DFT results

Q: What does DFT (PBEsol) give for HgSb2SeSCl2 (space group Cm)?
A: The elastic-constant Debye temperature TD is 137.5 K.

Task: estimate the PET-OMat-S (machine-learned potential) result for ZnGa2SeTe3 (space group P1).
Answer: elastic-constant Debye temperature TD 206.1 K

Q: What does rev-vdW-DF2 give for HfZrAl (space group P63/mmc)?
A: The elastic-constant Debye temperature TD is 321.2 K.

Task: estimate the DFT (PBEsol) result for LaIrIn4 (space group Pmma).
Answer: elastic-constant Debye temperature TD 241.8 K

Q: What does DFT (PBEsol) give for TaNbO5 (space group Cm)?
A: The elastic-constant Debye temperature TD is 286.2 K.

Task: estimate the EAM (force field) result for FeCoNi3Pt3 (space group C2/m).
Answer: elastic-constant Debye temperature TD 281.2 K

Q: What does DFT (PBEsol) give for ScPd6Ga2 (space group C2/m)?
A: The elastic-constant Debye temperature TD is 239.3 K.

Q: What does DFT (PBEsol) give for Hf5Fe4Ga (space group P4/mmm)?
A: The elastic-constant Debye temperature TD is 299.5 K.

Q: What does DFT (PBEsol) give for Cu2MnSiS4 (space group I-42m)?
A: The elastic-constant Debye temperature TD is 347.9 K.

Q: What does DFT (PBEsol) give for W2IrRh (space group P4/mmm)?
A: The elastic-constant Debye temperature TD is 428.5 K.

Q: What does DFT (PBEsol) give for Ba2MgAu (space group R3m)?
A: The elastic-constant Debye temperature TD is 89.51 K.

Q: What does PET-MAD-S 1.6 (machine-learned potential) give for Sc10BC (space group C2/m)?
A: The elastic-constant Debye temperature TD is 361.0 K.